Hf4GePN2 in P-6m2 by r²SCAN => volume 14.9 Å³/atom